DFT results

We ran r2SCAN+rVV10 on N1 Ni1 Se1 (No. 14) and found that its width of the photon-energy range with hyperbolic dispersion is 0.00 eV and its average imaginary part of the interband relative permittivity (800–2500 nm) is 20. When La3 O10 Os2 (No. 12) is calculated with r²SCAN, the shear modulus is 57.3 GPa, the modulus of elasticity in tension is 150 GPa, the Poisson ratio (ν) is 0.31, the density is 8.04 g/cm^3, the bulk modulus (K) is 126 GPa and the universal anisotropy index (5G_V/GR + KV/KR − 6) is 0.87. We ran r²SCAN on Ba2Ag4In3Ga (P-4m2) and found that its density of states at the Fermi level is 0.64 per eV per atom. When In2 K2 O6 Pt1 (No. 12) is calculated with r²SCAN, the indium 5p occupation number per atom is 0.7, the centroid of the occupied In 5p PDOS (E_VBM = 0) is -3.55 eV, the oxygen 2p occupation number per atom is 5.0 and the centroid of the occupied O 2p PDOS (E_VBM = 0) is -2.76 eV.